{"formula": "La-Ag-Sn compound La2AgSn2", "sg": "P4/mbm, No. 127", "case": "(100) face, 15.2 Å thick film", "xc": "DFT (PBEsol)", "E_vac − E_F [eV]": 3.0}
{"formula": "Pd-In compound PdIn2", "sg": "I4/mcm, No. 140", "case": "neutral indium vacancy defect, indium-rich, 24 atoms/cell", "xc": "MS1", "remark": "doubtful: it includes the strain energy of another functional's geometry", "E_f [eV]": 1.2}
{"formula": "Nb-Rh-Pt compound NbRhPt3", "sg": "Cmcm, No. 63", "case": "(001) face, 7.7 Å thick film", "xc": "HSE06 hybrid DFT", "calculated VBM–CBM gap [eV]": 0.0}
{"formula": "Ga6SeTe5", "sg": "Cm, No. 8", "case": "isolated sheet, layer count 2", "xc": "HSEsol", "calculated lowest direct band-gap energy E_dir [eV]": 1.900}
{"formula": "S3SeSnTi", "sg": "Imm2, No. 44", "case": "antimony substitutional on selenium, on 1 of 6 sublattice sites", "xc": "r2SCAN meta-GGA", "DOS within ~0.4 eV of E_F [states/eV per atom]": 0.245}
{"formula": "Mn-Fe-Ga compound MnFeGa", "sg": "I4mm, No. 107", "case": "nickel substitutional on iron, 11.1% Ni doping", "xc": "DFT (PBEsol)", "remark": "doubtful", "DOS within ~0.4 eV of E_F [states/eV per atom]": 0.813, "spin polarization near the Fermi level [%]": -0.24, "total spin moment per cell [μ_B]": 0.893, "max. atomic spin moment m_s [μ_B]": 1.484}
{"formula": "yttrium fluoroselenide (YSeF)", "sg": "Pnma, No. 62", "xc": "r2SCAN meta-GGA", "remark": "doubtful", "calculated largest E_g near the Fermi energy [eV]": 2.843, "calculated E_gap (HOMO-LUMO) [eV]": 2.843}
{"formula": "Sb3ScSe4Te2", "sg": "Pm, No. 6", "xc": "DFT-LDA", "remark": "doubtful: it includes the strain energy of another functional's geometry", "E_form [eV/atom]": -0.6}
{"formula": "silver tin antimonide Ag2SnSb", "sg": "P2_1/m, No. 11", "xc": "r²SCAN+SOC", "DOS within ~0.4 eV of E_F [states/eV per atom]": 0.351}
{"formula": "La-Pt-Cu-Ga compound LaPt4CuGa2", "sg": "R-3m, No. 166", "case": "zinc substitutional on gallium, 25% Zn doping", "xc": "DFT (PBEsol)", "DOS within ~0.4 eV of E_F [states/eV per atom]": 0.430}
{"formula": "ScAgSe2", "sg": "R3m", "case": "As substituting for Se (6-fold site), 1 in 14", "xc": "r²SCAN+D3(BJ)-ATM+SOC", "remark": "doubtful: it includes the strain energy of another functional's geometry", "substitution energy E_sub [eV]": 1.8}
{"formula": "calcium hexafluorotitanate (CaTiF6)", "sg": "C2/m, No. 12", "case": "yttrium substitutional on calcium, on 1 of 4 sublattice sites", "xc": "BEEF-vdW", "remark": "doubtful: it includes the strain energy of another functional's geometry", "substitution energy E_sub [eV]": -0.6}
{"formula": "A15 SbV3", "sg": "Pm-3n, No. 223", "case": "silicon substitutional on antimony, on 1 of 8 sublattice sites", "xc": "HSEsol", "DOS within ~0.4 eV of E_F [states/eV per atom]": 0.442}
{"formula": "tin germanide SnGe11", "sg": "Pmm2, No. 25", "case": "neutral tin on the germanium site (site 5 of 7), germanium-rich, 24 atoms/cell", "xc": "r2SCAN meta-GGA", "E_f [eV]": 0.0}
{"formula": "Ru-Co compound Ru7Co", "sg": "P-6m2, No. 187", "xc": "r2SCAN meta-GGA", "magnetic moment per atom [μ_B/atom]": 0.2}
{"formula": "lanthanum bismuth telluride La3Bi2Te", "sg": "Immm, No. 71", "xc": "PET-OMAD-S (machine-learned potential)", "volume per atom [Å³/atom]": 35}